Calculated properties

gas-phase conversion of Al(CH$_3$)$_2$Cl to Al(NH$_2$NH)(CH$_3$)Cl via protonolysis by N$_2$H$_4$ with release of CH$_4$ by PBE0-D3(BJ)//ωB97X-D3(BJ) (remark: the same calculation in ωB97M-V missed its lab check on activation energies) → enthalpy of activation at 298 K (singlet pathway, from separated reactants) 2.5 kJ mol⁻¹
gas-phase reaction Mg(OtBu)2 + NH3 → Mg(NH2)(OtBu) + tBuOH by ωB97M-V//PBE0-D3(BJ) (remark: not checked against measurements; the saddle lies below the separated products; the reactants first form a complex; the barrier from the reactants' complex may be much higher) → enthalpy of activation at 298 K (one step, relative to separated reactants) -37.2 kJ mol⁻¹, ΔG^‡ at 298 K, 1 bar for one step, referenced to isolated reactants 7 kJ mol⁻¹, ΔG^‡ at 500 K, 1 bar for one step, referenced to isolated reactants 38 kJ mol⁻¹, ΔG^‡ at 700 K, 1 bar for one step, referenced to isolated reactants 68 kJ mol⁻¹
gas-phase reaction ZrEtCl3 → ZrHCl3 + C2H4 by PBE0-D3(BJ) (remark: not checked against measurements; the saddle lies below the separated products) → Δ‡H at 298 K (one step) 124.2 kJ mol⁻¹, ΔS^‡ for one step at 298 K, 1 bar -20 J/(mol K)
gas-phase reaction WO2Cl2 + NH3 → WO2Cl(NH2) + HCl by PBE0-D3(BJ) (remark: not checked against measurements; the barrier from the reactants' complex may be much higher) → enthalpy of activation at 298 K (one step, relative to separated reactants) 52.0 kJ mol⁻¹, entropy of activation at 298 K and 1 bar (elementary step, from separated reactants) -141 J/(mol K)